- α-cristobalite SiO2(101) with 4.9 single silanols per nm², C atom (in C3H9O3Si; bonded to 3 H and Si; one of 2 alike) of the adsorbed product of the step O-SiMe3* + O3 → O-SiMe2(CH2-OOOH)* (earlier: SiMe3(NMe2) binds at O-H and loses NMe2 as HNMe2), coverage 0.61 per nm²: r2SCAN ΔSCF on r2SCAN+rVV10 geometries (remark: its lab check passed, but had no case like this; the product may have lower forms) E$_B$(C 1s) (adsorbate-free surface E$_{vac}$ = 0, calibrated to one experimental line) 289.70 eV